Calculated properties

At the vdW-DF3-opt1 level, Li2ScGaTe4 (I-4) shows a volume of 31.2 Å³ per atom.
At the rVV10 level, copper aluminium diselenide (CuAlSe2) (R3m, No. 160) shows a density of states within about 0.2 eV of the Fermi level of 0.128 states/eV per atom and an energy relative to the I-42d structure of 85.03 meV/atom.
At the SevenNet-0 (machine-learned potential) level, RuAu3 (P-6m2, No. 187) shows an elastic constant C44 of 18.50 GPa, a Poisson's ratio (Hill average) of 0.379, a longitudinal speed of sound in a polycrystal of 2.952 km/s, a transverse speed of sound in a polycrystal of 1.302 km/s and an elastic Debye temperature of 171.5 K.
At the r²SCAN level, IrIn6 (P4/mmm, No. 123) (-2% biaxial strain parallel to (001)) shows a calculated band gap of 0.00 eV.
According to TASK, GaAlN2 (R3m, No. 160) (+1.2% biaxial strain parallel to (0001)) has a calculated smallest direct gap of 3.666 eV.
At the r²SCAN level, Nb2Mn3Si (R-3m, No. 166) shows a volume of 13.6 Å³ per atom.
At the PET-OMAD-S (machine-learned potential) level, WTa2Pt (P4/mmm, No. 123) shows a bulk modulus of 249 GPa.
According to vdW-DF3-opt1, LiBiCl6 (P312) has a volume of 23.8 Å³ per atom.
According to HSE, ScCoNiB2 (I-4m2, No. 119) (using the YCoNiB2 cell parameters) has a density of states within about 0.2 eV of the Fermi level of 0.271 states/eV per atom.
At the GGA-PBEsol level, Lu4SnC2Bi (P-6m2) (remark: without LO-TO splitting) shows a highest zone-center phonon frequency of 512 cm⁻¹.
According to MACE-MPA-0 (machine-learned potential), Ni5PtRh2 (I4/mmm, No. 139) has a volume of 12.6 Å³ per atom.
According to GGA-PBEsol, Mg2GeSn (I4/mmm, No. 139) (remark: doubtful) has a Drude plasma energy (along c) of 7.580 eV.
According to mBEEF, Mg2PbZnSe4 (I-42m) (on the lattice of Mg2HgZnSe4) has a calculated smallest direct gap of 2.503 eV.
At the r²SCAN level, ScTiIrGa (P4mm, No. 99) shows a lattice constant a of 2.998 Å, a lattice constant c of 7.355 Å, a density of 8.909 g/cm³ and a mean distance to the nearest neighbour of 2.727 Å.
At the SevenNet-0 (machine-learned potential) level, Ba2CoZnO2Se2 (P3m1, No. 156) (remark: not the ground state) shows a bulk modulus of 45 GPa.
At the LDA level, YAlWS6 (P312, No. 149) shows a calculated band gap of 0.00 eV.
According to GGA-PBEsol, AgNi2AlO4 (I-42m, No. 121) (remark: doubtful: the cell is unstable against strain in DFT) has an elastic constant C11 of 135.4 GPa, an elastic constant C12 of 236.5 GPa, an elastic constant C13 of 125.9 GPa, an elastic constant C33 of 135.1 GPa and an elastic constant C44 of 7.47 GPa.
At the PET-MAD-S 1.6 (machine-learned potential) level, HfZrCN (I4_1md, No. 109) shows an elastic constant C44 of 133.9 GPa, a Poisson's ratio (Hill average) of 0.192, a longitudinal speed of sound in a polycrystal of 6.521 km/s, a transverse speed of sound in a polycrystal of 4.027 km/s and an elastic Debye temperature of 572.1 K.
According to r²SCAN, Ga3AsBi2 (I-4m2) (remark: metallic, and in good metals electrons carry most of the heat; the lattice part leaves out scattering by electrons, so may be too high) has a lowest optical phonon at the zone centre (negative if imaginary) of 36.30 cm⁻¹, a mean lattice thermal conductivity at 300 K of 9.486 W/(m K), a lattice thermal conductivity across the c axis at 300 K of 10.45 W/(m K), a lattice thermal conductivity along the c axis at 300 K of 7.561 W/(m K) and a mean lattice thermal conductivity at 300 K with a single isotope of each element of 9.566 W/(m K).
According to HLE17, Ca2AlSbO6 (C2/m, No. 12) (remark: doubtful) has a hole mass (harmonic mean over directions) of 1.825 m_e.
At the r²SCAN level, InGa2Al3As4Sb2 (Cm, No. 8) (uniaxial [100] strain of +1.5%) shows a longest distance from Sb to its first shell of neighbours of 2.787 Å and a mean transverse strain of -0.374 %.
At the rVV10 level, GeSn2S2Se4 (P3m1, No. 156) (using the NbSn2S2Se4 cell parameters) (remark: without LO-TO splitting) shows a highest zone-center phonon frequency of 319 cm⁻¹.
At the r²SCAN level, Cu3Se2 (R32) shows a resistivity from phonons at 300 K (in the basal plane) of 126.4 μΩ cm, a resistivity from phonons at 300 K (along c) of 79.51 μΩ cm, an electron-phonon coupling constant λ of 0.652 and an electrons' mean free path at 300 K of 1.639 nm.
According to GGA-PBEsol, Ir2ZnGe (P4/mmm) has a formation energy of -0.18 eV per atom.
According to r2SCAN+D3(BJ), NbS2 (R-3m) (at 1 GPa) has a density of states within about 0.2 eV of the Fermi level of 0.602 states/eV per atom and a mean Fermi velocity of 4.476 10⁵ m/s.
At the HSE06+BSE level, zirconium molybdate (ZrMo2O8) (Pmn2_1, No. 31) (uniaxial [010] strain of +2%) shows a binding energy of the lowest direct exciton of 1.365 eV, an energy of the lowest bright exciton of 3.676 eV and a refractive index at 589 nm with excitons of 2.053.
At the HISS level, Zr2AlIn (Pmmm) shows a transverse speed of sound in a polycrystal of 3.154 km/s and an elastic Debye temperature of 381.1 K.
According to CHGNet 0.3.0 (machine-learned potential), InGaPSb (Pmm2) (remark: doubtful: it relaxed to a cell whose proportions differ from the given one's by over 8%) has a volume of 27.3 Å³ per atom.
According to GAM, Ca2SiTe4 (I-42m, No. 121) (remark: doubtful: the cell is unstable against strain in DFT) has an elastic constant C44 of 3.75 GPa, a Poisson's ratio (Hill average) of 0.406, a longitudinal speed of sound in a polycrystal of 2.418 km/s, a transverse speed of sound in a polycrystal of 0.961 km/s and an elastic Debye temperature of 91.41 K.
At the r²SCAN level, BaCaZn2Si2 (P-3m1, No. 164) shows a density of states within about 0.2 eV of the Fermi level of 0.194 states/eV per atom.
At the rVV10 level, CuC4N3 (Ima2, No. 46) (remark: doubtful) shows a hole mass (harmonic mean over directions) of 1.489 m_e.
According to SevenNet-l3i5 (machine-learned potential), Ca2ScNbO6 (R-3, No. 148) (remark: without LO-TO splitting) has a highest zone-center phonon frequency of 778 cm⁻¹.